First-principles data

formula, space group, system, functional, result
MnFeCo3Ni3, R-3m, -, MEAM (force field), lowest optical-branch frequency at the BZ center (negative for an imaginary mode) 134.0 cm^-1
InGaSc2N4, P-42m, fixed InGaAl2N4 cell, GGA-PBE, lowest optical-branch frequency at the BZ center (negative for an imaginary mode) 117.9 cm^-1; mean high-frequency relative permittivity 6.484
4H-GeC, P63mc, -2% biaxial strain in the (0001) plane, GGA-PBEsol, lowest optical-branch frequency at the BZ center (negative for an imaginary mode) 117.1 cm^-1
MoS2, -, "sheet, -2.4% biaxial strain in its plane", GGA-PBE, lowest optical-branch frequency at the BZ center (negative for an imaginary mode) 282.1 cm^-1
GeBiSbTe4, -, "free-standing 2D crystal, biaxial in-plane strain ε = -2%", GGA-PBE, lowest optical-branch frequency at the BZ center (negative for an imaginary mode) 27.69 cm^-1
RbKAu2, Fm-3m, P = 2 GPa, MACE-MPA-0 (machine-learned potential), lowest optical-branch frequency at the BZ center (negative for an imaginary mode) 35.28 cm^-1
wurtzite CdSe, P63mc, -, GGA-PBEsol, lowest optical-branch frequency at the BZ center (negative for an imaginary mode) 29.82 cm^-1
CaZnO2, P3m1, -, GGA-PBE, lowest optical-branch frequency at the BZ center (negative for an imaginary mode) 106.4 cm^-1; mean high-frequency relative permittivity 4.131; static refractive index n(0) averaged over directions 2.032